DFT results

Within PBEsol on HSE06 geometries, the complex formed by Y substituting for Hf and F substituting for O (Y_Hf–F_O) in baddeleyite-type HfO2 (charge -1, spin 1/2, on the O site with 3 Hf at a mean 2.08 Å, about C1 symmetry, nucleus: Hf with 7 O at 2.04 to 2.26 Å, 5.65 Å from the atom with the most spin) (remark: hardly checked against measurements for such a metal; the orbital term is left out, and may be large; the isotropic part lacks core polarization) is found to have an isotropic hyperfine coupling constant of ¹⁷⁷Hf of 18.3 MHz and a ¹⁷⁷Hf anisotropic hyperfine parameter b (A∥ = a + 2b) of -0.54 MHz.